{"compound": "OH-terminated amorphous Al2O3 (7.2 OH nm⁻²)", "system": "surface Al atom (bonded to 5 O, and to N of the adsorbate; 1.9 Å below the adsorbate-free surface's top heavy atom) beside intact adsorbed pyridine, coverage 0.90 × 10¹⁴ cm⁻²", "method": "r2SCAN ΔSCF on r2SCAN+rVV10 geometries", "remark": "one small patch, and a learned potential made the glass; the surface is metastable, as it has a lower form; its calibration, in a metal, may not carry over", "Al 2p3/2 binding energy (referenced to the vacuum level of the adsorbate-free surface, calibrated to one measured line) [eV]": 79.68}
{"compound": "clean (110) surface of RuAl", "system": "surface Al atom (bonded to 6 Ru and 4 Al, and to O of the adsorbate; 0.2 Å below the adsorbate-free surface's top heavy atom) beside intact adsorbed WOCl4, coverage 1.00 × 10¹⁴ cm⁻²", "method": "RPBE ΔSCF on r2SCAN+rVV10 geometries", "remark": "its lab check passed, but had no case like this; its calibration, in a metal, may not carry over; at best metastable, as a reacted form is lower", "Al 2p3/2 core-level binding energy relative to EF (calibrated against one experimental peak) [eV]": 72.13}
{"compound": "bare AlN(10-10)", "system": "surface Al atom (bonded to 3 N, and to Cl of the adsorbate; 0.1 Å above the adsorbate-free surface's top heavy atom) beside reacted HCl (split into Cl (on Al) and H (on N)), coverage 1.08 per nm²", "method": "PBEsol ΔSCF on r2SCAN+rVV10 geometries", "remark": "its lab check passed, but had no case like this; its calibration, in a metal, may not carry over; other products may be lower", "Al 2p3/2 binding energy (referenced to the vacuum level of the adsorbate-free surface, calibrated to one measured line) [eV]": 78.23}
{"compound": "clean (110) surface of NiAl", "system": "surface Al atom (bonded to 6 Ni and 4 Al, and to Mo of the adsorbate; 0.1 Å above the adsorbate-free surface's top heavy atom; one of 2 alike) beside reacted Mo(CO)6 (split into C5MoO5 (on Al and Ni) and CO (on Ni)), coverage 1.08 × 10¹⁴ cm⁻²", "method": "r2SCAN ΔSCF on r2SCAN+rVV10 geometries", "remark": "its lab check passed, but had no case like this; its calibration, in a metal, may not carry over; other products may be lower", "Al 2p3/2 core-level binding energy relative to EF (calibrated against one experimental peak) [eV]": 72.47}